Calculated properties

When BaMgCdSb2 in F222 is calculated with MACE-MPA-0 (machine-learned potential), the highest zone-centre vibration of the computed cell is 215.7 cm⁻¹ and the energy of mixing from BaMg2Sb2 and BaCd2Sb2 in the I4/mmm structure is -10.04 meV/atom.
We ran HSE06 on Cu4TiTe2S2 in Fmm2 and found that its highest zone-centre vibration of the computed cell is 384.9 cm⁻¹ and its energy of mixing from Cu4TiS4 and Cu4TiTe4 in the I-42m structure is 35.52 meV/atom.
When LaAlS2 in #31 is calculated with HSE06, the highest zone-centre vibration of the computed cell is 419.2 cm⁻¹.
When Ac2AsH2Br in #164 is calculated with r²SCAN, the highest zone-centre vibration of the computed cell is 974.6 cm⁻¹.
When CsRbV2N4 in F-43m is calculated with N12-SX, the highest zone-centre vibration of the computed cell is 1099 cm⁻¹.
We ran PBEsol on BSb in #216 and found that its highest zone-centre vibration of the computed cell is 629.4 cm⁻¹.
When wurtzite AlAs is calculated with r²SCAN, the highest zone-centre vibration of the computed cell is 366.2 cm⁻¹.
We ran PET-OMAD-S (machine-learned potential) on Hf4Ti4BiAsSb2 in #38 and found that its highest zone-centre vibration of the computed cell is 309.6 cm⁻¹.